First-principles data

## Ti2WNb2C5 [R3m], neutral Ti vacancy (site 2 of 2), 40-atom cell
r2SCAN+SOC results
density of states within about 0.4 eV of the Fermi level: 0.288 states/eV per atom

## gamma-TiCu, Li atom occupying a Cu lattice site, 1/16 substitution
r2SCAN meta-GGA results
density of states within about 0.4 eV of the Fermi level: 0.569 states/eV per atom

## ordered W0.2Mo0.8Rh [P4/mmm, No. 123]
r2SCAN meta-GGA results
density of states within about 0.4 eV of the Fermi level: 0.584 states/eV per atom

## Ru4SeCl9Br2 [P1, No. 1], middle dopant–dopant configuration
r2SCAN+D3(BJ) results
density of states within about 0.4 eV of the Fermi level: 0.624 states/eV per atom

## Sn3Ge7Si2 [C2], neutral Ge-on-Si antisite, 36-atom cell
HISS results
density of states within about 0.4 eV of the Fermi level: 0.010 states/eV per atom

## δ-WN [P-6m2], Re substituting for W, 1 in 18
r2SCAN-L results
density of states within about 0.4 eV of the Fermi level: 0.433 states/eV per atom

## MoPt2-type WPt2, Cd atom occupying a W lattice site, 1/9 substitution
HSE06 hybrid DFT results
density of states within about 0.4 eV of the Fermi level: 0.406 states/eV per atom

## MoIr7 [Fm-3m]
DFT (PBEsol) results
density of states within about 0.4 eV of the Fermi level: 0.777 states/eV per atom

## MgSc4Ir2Cu [R-3m, No. 166], neutral Cu-on-Mg antisite defect, 32-atom host supercell
DFT (PBEsol) results
density of states within about 0.4 eV of the Fermi level: 0.652 states/eV per atom

## AgNiTe2 [R-3m, No. 166], neutral O interstitial, 28-atom host supercell
HSE06 hybrid DFT results
density of states within about 0.4 eV of the Fermi level: 0.426 states/eV per atom

## Ta4FeP [P4/mcc, No. 124], Nb atom occupying a Ta lattice site, 1/16 substitution
HSEsol results
density of states within about 0.4 eV of the Fermi level: 0.535 states/eV per atom

## Y2ZnAl [Fm-3m, No. 225], Ga atom occupying a Zn lattice site, 1/8 substitution
r2SCAN+D3(BJ)-ATM results
density of states within about 0.4 eV of the Fermi level: 0.541 states/eV per atom